Simulation summary

The (110) facet of CaC2 (calcium carbide) (I4/mmm) was studied in band alignment in G0W0 (on r2SCAN's bands), where its quasiparticle ionisation energy (IE) from G_0W_0 equals 6.41 eV and its G0W0 electron affinity equals 2.88 eV.